Calculated properties

Within PBE+D3(BJ), the Sb_{Te} defect in In₄TeSeS₂ (P3m1, #156) (-1.5% biaxial strain in the (0001) plane (indexed on the ordered cell), 1 in 4) (remark: doubtful: the moment doesn't fit the electron count, so bands are partly filled on this k-mesh) is found to have a calculated energy gap between occupied and unoccupied states of 0.000 eV.

Within HSE06@PBE, ordered Ge₀.₅Sn₂.₅N₄ (Pm, #6) is found to have a calculated bandgap energy of 1.16 eV.

Within DFT (LDA), the Hg_{Al} defect in InGaAl₂N₄ (P4̄2m, #111) (1 out of 8) (remark: doubtful: it includes the strain energy of another functional's geometry) is found to have a substitution energy E_sub of 5.70 eV.

The (0001) surface of SnO2 (P3221) (8.5 Å film) was studied in DFT-PBEsol, where its E_vac − E_VBM equals 7.55 eV. Experiment gives SnO2 (P42/mnm) an ionisation energy of 8.6 eV.